Calculations on the gas-phase reaction Ir(tfac)3 → Ir(tfac)2 + tfac (tfac: trifluoroacetylacetonato) with PBE0-D3(BJ) yield an initial-state Ir-O bond length for the ligand that is lost of 1.998 Å, a total Wiberg-Mayer bond order to the dissociating ligand of 0.89, a net charge on the dissociating ligand in the undissociated reactant from Bader analysis of -0.56 e and a non-ZPE-corrected dissociation energy to fragments in their unrelaxed geometries of 559 kJ mol⁻¹.